Simulation summary

CaPd2As2 [I4/mmm] was studied in PBEsol, where its heat of formation equals -0.8 eV per atom. Within PBEsol, trigonal CaAl2CGe [P3m1] (remark: doubtful: it includes the strain energy of another functional's geometry) is found to have a heat of formation of -0.1 eV per atom. Within LDA, Fe3CoPdNi [P4mm] is found to have a heat of formation of 0.1 eV per atom. TiGe2TaO6 [P4/mmm] was studied in PBE (remark: doubtful: it includes the strain energy of another functional's geometry), where its heat of formation equals -2.0 eV per atom. Within PBEsol, L12 Pt3Zn [Pm-3m] is found to have a heat of formation of -0.3 eV per atom. pyrochlore Lu2Ti2O7 was studied in LDA (remark: doubtful: it includes the strain energy of another functional's geometry), where its heat of formation equals -3.7 eV per atom. hexagonal Si3Sb4 [P63/m] was studied in PBEsol, where its heat of formation equals 0.4 eV per atom. Within PBE, tetragonal BaPbTi2S6 [P4/mmm] (remark: doubtful: it includes the strain energy of another functional's geometry) is found to have a heat of formation of -1.2 eV per atom. rhombohedral BiScO3 [R3m] was studied in PBE (remark: doubtful: it includes the strain energy of another functional's geometry), where its heat of formation equals -2.3 eV per atom. rhombohedral InAlO3 [R-3c] was studied in r2SCAN (remark: doubtful: it includes the strain energy of another functional's geometry), where its heat of formation equals -2.5 eV per atom. BeMg3Hg3S7 [R3m] was studied in LDA, where its heat of formation equals -0.9 eV per atom. orthorhombic GdAuAgIn4 [Pnma] was studied in PBE+U, where its heat of formation equals -0.3 eV per atom.